First-principles data

formula & theory & remark & solute segregation energy from the preferred site in bulk gold (negative for binding) [eV] \\
\hline
H grain-boundary diffusion in fcc Au along the Σ5 (310)[001] symmetric tilt boundary & RPBE & the same calculation in r2SCAN missed its lab check & -0.34 \\